Crystal; Case; Theory; Remark; Result
heavily doped AlP (F-43m) with 1.56% substitution of Al by Be ([Be] = 3.8×10²⁰ cm⁻³); without spin-orbit coupling, periodic arrangement of neutral dopant atoms, undoped bulk r2SCAN cell dimensions; LAK on r²SCAN geometries; the same calculation in HSE06 missed its lab check; "optical mass m_opt of the pristine host in the rigid-band approximation (RBA) at equivalent hole doping 0.660 m_e; unscreened intraband plasma energy ħω_p of the dopant-free host with the Fermi level rigidly shifted to the same hole density 0.891 eV"
AlAs (F-43m) with Si on 6.25% of the As sites (1.4×10²¹ cm⁻³); periodic array of neutral dopants, at the undoped r2SCAN lattice, no spin-orbit coupling; HSE06 on r²SCAN geometries; this method missed its lab check; "optical mass m_opt of the pristine host in the rigid-band approximation (RBA) at equivalent hole doping 0.554 m_e; unscreened intraband plasma energy ħω_p of the dopant-free host with the Fermi level rigidly shifted to the same hole density 1.84 eV"
cubic BN (F-43m) with S/(S+N) = 6.25% (5.3×10²¹ cm⁻³); without spin-orbit coupling, periodic arrangement of neutral dopant atoms, undoped bulk r2SCAN cell dimensions; HSE06 on r²SCAN geometries; this method missed its lab check; "electron effective mass from the plasma frequency (undoped host, rigid bands, same n) 0.468 m_e; unscreened plasma energy of the undoped host in the rigid-band approximation at the same electron concentration 3.96 eV"
BP (F-43m) with Be on 1.56% of the B sites (6.7×10²⁰ cm⁻³); periodic array of neutral dopants, at the undoped r2SCAN lattice, no spin-orbit coupling; HSE06 on r²SCAN geometries; this method missed its lab check; "optical mass m_opt of the pristine host in the rigid-band approximation (RBA) at equivalent hole doping 0.398 m_e; unscreened intraband plasma energy ħω_p of the dopant-free host with the Fermi level rigidly shifted to the same hole density 1.52 eV"
Si3Ge (P-4m2) with Ga on 0.521% of the Si sites (1.9×10²⁰ cm⁻³); ordered alloy, periodic array of neutral dopants, site beside 2 Si and 2 Ge, at the undoped r2SCAN lattice, site symmetry mm2, no spin-orbit coupling; LAK on r²SCAN geometries; "the same calculation in HSE06 missed its lab check; another form is close in energy, and other methods may prefer it"; "optical mass m_opt of the pristine host in the rigid-band approximation (RBA) at equivalent hole doping 0.328 m_e; unscreened intraband plasma energy ħω_p of the dopant-free host with the Fermi level rigidly shifted to the same hole density 0.890 eV"